DFT results

compound, system, theory, remark, result
arsenic vacancy near the HfO₂/GaAs(110) interface, "IF 1, upper (110) GaAs face against HfO₂, depth 5.0 Å in GaAs, NN: 4 Ga", HSE06, one site in one model; a metastable level; the defect moves or rebonds away from this site; this method missed its lab check, "ε(-2/-3) − E_VBM, GaAs 0.69 eV; (-2/-3) charge transition level below the CBM of GaAs 0.56 eV; -2/-3 CTL referenced to the VBM of amorphous HfO₂ 4.12 eV; separation between the amorphous HfO₂ conduction-band edge and the -2/-3 trap level, EC − Et 1.44 eV"
As vacancy near the heterointerface of Al₀.₂₅Ga₀.₇₅As grown pseudomorphically on GaAs(001), "7.8 Å from interface 2 on the Al₀.₂₅Ga₀.₇₅As side, at a site with 1 Al and 3 Ga nearest neighbours", r2SCAN, one site in one model; a metastable level in HSE06; not converged with the cell's size; the same calculation in HSE06 missed its lab check, "ε(-1/-2) − E_VBM, GaAs 0.85 eV; ε(-2/-3) − E_VBM, GaAs 0.83 eV"
interstitial hydrogen near the interface of an Al₂O₃ layer on As-terminated GaAs(001), "2.4 Å into the GaAs from interface 2, the lower As-terminated (001) face of GaAs against Al2O3, bonded to 1 As at charge +1, bonded to 1 Ga at charge -1", r2SCAN, one site in one model; its depth differs with its charge; the same calculation in HSE06 missed its lab check, "ε(+1/-1) − E_VBM, GaAs 0.84 eV"